{"formula": "Sr2P3", "sg": "P21/c", "xc": "r²SCAN+rVV10", "bulk modulus [GPa]": 47}
{"formula": "Y2Ge2O7", "sg": "C2/m", "xc": "r²SCAN", "electron mass (at 31° from c) [m_e]": 0.41, "electron mass (along b) [m_e]": 0.50, "electron mass (at 31° from the normal to the bc plane) [m_e]": 0.51}
{"formula": "Rb2UO2I4", "sg": "C2/m", "xc": "r²SCAN+rVV10", "volume [Å³ per atom]": 36.8}
{"formula": "Ca3AgAl3Si2", "sg": "P-62m", "xc": "r²SCAN", "field gradient Vzz (Ca) [×10²¹ V/m²]": -0.55, "field gradient's asymmetry (Ca)": 0.82, "quadrupole coupling size (Ca) [MHz]": 0.541, "highest NQR line (Ca) [MHz]": 0.107, "field gradient Vzz (Al) [×10²¹ V/m²]": -1.22, "field gradient's asymmetry (Al)": 0.17}